{"compound": "Cu(NO₃)₂", "space_group": "R-3, rhombohedral", "method": "r2SCAN+U+rVV10", "bulk modulus [GPa]": 17}
{"compound": "Li₆CdGe₃Te₂Se₄S₄", "space_group": "C2, monoclinic", "method": "the study of doping limits (r2SCAN, against HSE06's band edges)", "p-type doping limit above the valence-band top [eV]": 1.07, "n-type doping limit below the conduction-band bottom [eV]": 1.04, "lower doping limit [eV]": 1.04}
{"compound": "CuTaS3", "space_group": "P-1", "system": "interstitial H", "method": "the study of a defect (r2SCAN, against HSE06's band edges)", "defect's formation energy in mid-gap, under the growth that favours it [eV]": 0.51}
{"compound": "Lu₂HfSnS₆", "space_group": "Fdd2, orthorhombic", "system": "(012) face", "method": "r2SCAN+rVV10", "surface energy [J/m²]": 0.62}
{"compound": "Ga2GeSiSe2", "space_group": "R-3m", "method": "r2SCAN+rVV10", "volume [Å³ per atom]": 23.6}
{"compound": "Y₃Co₁₃B₂", "space_group": "P6/mmm, hexagonal", "method": "r2SCAN", "theoretical band gap [eV]": 0.00}
{"compound": "ScRhTe", "space_group": "F-43m", "method": "r2SCAN+rVV10", "volume [Å³ per atom]": 20.4}
{"compound": "K₁₄Pb₁₇O₂₄", "space_group": "P1, triclinic", "method": "HSE06", "theoretical least direct gap [eV]": 2.36}
{"compound": "TiF₄", "space_group": "I4/mmm, tetragonal", "system": "no spin", "method": "r2SCAN+rVV10", "volume [Å³ per atom]": 11.8}
{"compound": "KSrSiTe3", "space_group": "C2/m", "system": "(110) surface", "method": "r2SCAN", "surface energy [J/m²]": 0.30}
{"compound": "Mo₇TcGe₈Si₈", "space_group": "I4mm, tetragonal", "method": "r2SCAN", "net moment [μB per atom]": 0.00}
{"compound": "CaPbV₂O₈", "space_group": "Cc, monoclinic", "method": "r2SCAN+U", "shear modulus [GPa]": 38, "Young's modulus [GPa]": 102}
{"compound": "Sc4Zr9S24", "space_group": "C2/m", "method": "r2SCAN+rVV10", "volume [Å³ per atom]": 22.7}
{"compound": "AlTaO₄", "space_group": "P4₂/n, tetragonal", "method": "r2SCAN", "energy of formation [eV per atom]": -3.05}
{"compound": "Mg3Ta4O12F2", "space_group": "P3", "method": "HSE06", "theoretical least direct gap [eV]": 5.25, "theoretical band gap with spin-orbit coupling [eV]": 5.06}
{"compound": "La₂Ti₂O₇", "space_group": "P2₁, monoclinic", "method": "r2SCAN", "density [g/cm³]": 5.76, "energy above competing phases [meV/atom]": -27, "cohesive energy [eV/atom]": 7.01, "measured": "density = 5.78 g/cm³ (monoclinic layered perovskite, theoretical density from unit cell)"}
{"compound": "Zr₄TaC₅", "space_group": "I4/m, tetragonal", "method": "r2SCAN", "net moment [μB per atom]": 0.00}
{"compound": "Zn₂InGaO₅", "space_group": "P6₃/mmc, hexagonal", "method": "r2SCAN", "shear modulus [GPa]": 57, "Young's modulus [GPa]": 153}
{"compound": "MgTaN2", "space_group": "P63/mmc", "method": "r2SCAN", "energy of formation [eV per atom]": -1.30}
{"compound": "Ga₂BAs₃O₁₂", "space_group": "P6₃/m, hexagonal", "method": "r2SCAN", "net moment [μB per atom]": 0.00}
{"compound": "MgCdHfS₄", "space_group": "Imma, orthorhombic", "system": "(211) face", "method": "r2SCAN+rVV10", "surface energy [J/m²]": 0.72}
{"compound": "Al₃VO₆", "space_group": "Pna2₁, orthorhombic", "method": "r2SCAN+U", "bulk modulus [GPa]": 210}
{"compound": "ordered NaIn₀.₅Ga₀.₅Te₂", "space_group": "I-4, tetragonal", "method": "HSE06+D3", "energy of formation [eV per atom]": -0.65}
{"compound": "Hf2S", "space_group": "P63/mmc", "method": "r2SCAN", "volume [Å³ per atom]": 19.4}
{"compound": "B₉C₂N₉", "space_group": "Cm, monoclinic", "method": "HSE06", "theoretical band gap [eV]": 2.67}
{"compound": "Zn₁₆ReP₇N₂₄", "space_group": "Cm, monoclinic", "method": "r2SCANh", "net moment [μB per atom]": 0.00}
{"compound": "PbAl₂S₃", "space_group": "P-3m1, trigonal", "method": "r2SCAN", "energy of formation [eV per atom]": -1.00}
{"compound": "Na2MgCl4", "space_group": "Fd-3m", "system": "(310) surface", "method": "r2SCAN+rVV10", "surface energy [J/m²]": 0.34}
{"compound": "AgMg₈Cd₇Te₁₆", "space_group": "P-4, tetragonal", "method": "r2SCAN", "volume [Å³ per atom]": 34.3}
{"compound": "Co₃Si₄O₁₀Cl₂", "space_group": "C2/m, monoclinic", "system": "scheme: MBD-FI, parts: layers", "method": "HSE06+MBD-FI (on r2SCAN+U+rVV10's structures, with its gain from restacking)", "exfoliation energy in HSE06+MBD-FI [meV/Å²]": 11.0}
{"compound": "TeO₃", "space_group": "Fd-3m, cubic", "method": "r2SCAN", "density [g/cm³]": 4.66, "energy above competing phases [meV/atom]": 27, "cohesive energy [eV/atom]": 3.61, "measured": "TeO3 (R-3c): density = 5.07 g/cm³"}
{"compound": "kyawthuite (BiSbO₄)", "space_group": "C2/c, monoclinic", "method": "r2SCAN", "electronic permittivity by r2SCAN": 4.83}